Calculated properties

1. V6RhPt (space group Pm-3): HSE03 D(E) averaged from about 0.4 eV below to about 0.4 eV above E<sub>F</sub> 0.802 states/eV per atom
2. Mo14 Nb1 W1 (space group P4/mmm): HSE06 D(E) averaged from about 0.4 eV below to about 0.4 eV above E<sub>F</sub> 0.420 states/eV per atom
3. γ-MoC, molybdenum-site magnesium (Mg<sub>Mo</sub>), 1 out of 18: HSE06 D(E) averaged from about 0.4 eV below to about 0.4 eV above E<sub>F</sub> 0.206 states/eV per atom
4. Mo8 Ta3 (space group C2/m): r²SCAN D(E) averaged from about 0.4 eV below to about 0.4 eV above E<sub>F</sub> 0.467 states/eV per atom